First-principles data

formula, symmetry, method, result
CdSb2O4, #12, r²SCAN+rVV10, distance between the nearest antimony and oxygen atoms 1.93 Å; distance between the nearest cadmium and oxygen atoms 2.21 Å
Sc4Co2Ru, R-3m, r²SCAN, distance between the nearest scandium and cobalt atoms 2.66 Å; distance between the nearest scandium and ruthenium atoms 2.69 Å
La2YPt4Ge3, #115, r²SCAN, distance between the nearest platinum and germanium atoms 2.48 Å; distance between the nearest yttrium and platinum atoms 2.79 Å; distance between the nearest lanthanum and germanium atoms 3.28 Å
Ca8Pd2Cu, #8, r²SCAN, distance between the nearest calcium and palladium atoms 2.91 Å; distance between the nearest calcium and copper atoms 3.06 Å